| Crystal | Theory | Result | observed |
|---|---|---|---|
| Ti5Al2C3(0001) on a MgO(100) substrate | r²SCAN+rVV10 | shortest distance across 2.10 Å; interface dipole 3.05 eV | - |
| W(110)–ZnO(11−20) (wurtzite structure) interface | r²SCAN+rVV10 with HSE06 band edges | electron barrier -0.165 eV | W on ZnO: Schottky barrier for electrons 0.49 eV ((0001) face, UV ozone cleaned, air exposed; ideality factor 3.2, I-V) |